At the DFT (r2SCAN) level, the trigonal Ca-Rh-Zn compound Ca₂RhZn₆ (10-10) surface (P-3m1, no. 164) shows an adsorption energy of H by r2SCAN of -0.23 eV, an adsorption energy of CO by r2SCAN of -1.178 eV and an adsorption energy of H less that of CO by r2SCAN of 0.95 eV.

According to DFT (LDA), alpha-Sn₂Pd has a net moment of 0.00 μB/atom.